First-principles data

compound & system & functional & effective coordination number (ECN) of Y & mean bond length around Y [angstrom] & effective coordination number (ECN) of Hf & mean bond length around Hf [angstrom] & effective coordination number (ECN) of P & mean bond length around P [angstrom] \\
\hline
yttrium and phosphorus co-doped HfO$_2$, antipolar orthorhombic phase (Pbca), at 6.25% and 6.25% of cation sites, respectively & unstressed, disorder represented by a single Hf$_{28}$Y$_2$P$_2$O$_{64}$ quasirandom cell & r²SCAN+rVV10 & 6.3 & 2.263 & 6.5 & 2.124 & 4.0 & 1.558 \\